Simulation summary

BaSrSi in F-43m, No. 216, (1 1 0) facet, thickness t = 13.6 Å by PBEsol -> calculated band gap 0.00 eV
Ti₄SnPN₂ in P-6m2, No. 187, (11-20) facet, thickness t = 4.7 Å by HSE06 -> calculated band gap 0.00 eV
BaPbAl4O8 in Pm by r2SCAN (remark: doubtful) -> mean electron mass 4.23 m_e
Mg3Al13 in Amm2, neutral Al-on-Mg antisite (next to 11 Al and 1 Mg), 32-atom cell by AM05 (remark: doubtful: the k-mesh, or the interpolation on it, may be too coarse) -> density of states within about 0.4 eV of the Fermi level 0.347 states/eV per atom
Ge4RuP4 in P1 by r2SCAN -> energy of formation -0.26 eV/atom
Pb₃CdSSe₃ in Cm, No. 8 by PBEsol -> energy of formation -0.52 eV/atom
AgAuSn in F-43m, (110) surface, 6.8 Å film by rVV10 -> work function 4.62 eV
SrLaCuSe3 in P21/m by PBEsol -> shear modulus (Hill average) 25.00 GPa, Young's modulus (Hill average) 64.14 GPa, Poisson's ratio (Hill average) 0.283, longitudinal speed of sound in a polycrystal 3.873 km/s, transverse speed of sound in a polycrystal 2.131 km/s
CrRh₈ in I4/mmm, No. 139 by mBEEF (remark: doubtful: it includes the strain energy of another functional's geometry) -> energy of formation -0.03 eV/atom
Zn₃Se₂Te in I-4m2, No. 119 by PBEsol+U -> hole mass (harmonic mean over directions) 0.237 m_e
ordered Ta₀.₅Nb₁.₅C in Pmn2₁, No. 31, (1 0 0) facet, thickness t = 6.1 Å by r2SCAN+rVV10 -> surface energy 3.66 J/m2
YPd₂Sn₂ in P4/nmm, No. 129, (1 0 0) facet, thickness t = 4.4 Å by rev-vdW-DF2 -> density of states within about 0.2 eV of the Fermi level 0.647 states/eV per atom
BaMg₆Zn₄ in P-6m2, No. 187 by r2SCAN+SOC (remark: doubtful) -> density of states within about 0.4 eV of the Fermi level 0.369 states/eV per atom
La6Ni4N6SbP3 in Amm2 by r2SCAN+rVV10 -> density of states within about 0.4 eV of the Fermi level 0.321 states/eV per atom
TaPd₃ in P2₁/m, No. 11 by PBEsol -> density of states within about 0.4 eV of the Fermi level 0.435 states/eV per atom, shear modulus (Hill average) 91.74 GPa, Young's modulus (Hill average) 243.9 GPa, Poisson's ratio (Hill average) 0.329, longitudinal speed of sound in a polycrystal 5.093 km/s, transverse speed of sound in a polycrystal 2.570 km/s
Ba2AuCu in Fm-3m by HSE06 (remark: doubtful: it includes the strain energy of another functional's geometry) -> energy of formation -0.31 eV/atom
Cd3Zn3Se5Te in P3m1, Cl substituting for Se (site 2 of 5), 1 in 15 by r2SCAN -> lattice constant a 4.264 Å, lattice constant c 20.78 Å, mean distance from the doped site to its 4 nearest neighbours 2.858 Å, change in volume per atom 2.148 %
pyrite-type GeN₂ in Pa-3, No. 205, Cd substitutional on Ge, 1/8 substitution by r2SCAN -> calculated widest gap near the Fermi level 1.874 eV, calculated gap between filled and empty levels 0.000 eV
Mg₂Cd₄Se₃S₂Te in Cm, No. 8 by HSE06 -> energy of mixing from Mg2Cd4Se5Te and Mg2Cd4S5Te in the Cm structure -0.935 meV/atom
TaNbRu₄Co₂ in P4/mmm, No. 123, neutral antisite Co on the Ru sublattice, 32-site supercell, all Δμ = 0 relative to the elemental phases by MACE-MPA-0 (machine-learned potential) -> defect formation energy -0.04 eV
Nb₂CN in P6₃/mmc, No. 194, (11-20) facet, thickness t = 7.8 Å by SevenNet-0 (machine-learned potential) -> surface energy 1.84 J/m2
RbYIn₂I₆ in R3, No. 146 by r2SCAN -> bulk modulus 11 GPa
MnCoPtGa in F-43m, No. 216, (1 1 0) facet, thickness t = 6.3 Å by PET-OMat-S (machine-learned potential) -> surface energy 1.57 J/m2
Sr₄RuFeO₈ in Cmmm, No. 65, neutral interstitial O, 28 atoms per supercell by r2SCAN -> density of states within about 0.4 eV of the Fermi level 0.102 states/eV per atom, spin polarisation near the Fermi level 54.96 %, net spin moment of the cell 15.66 μB, largest spin moment on one atom 3.879 μB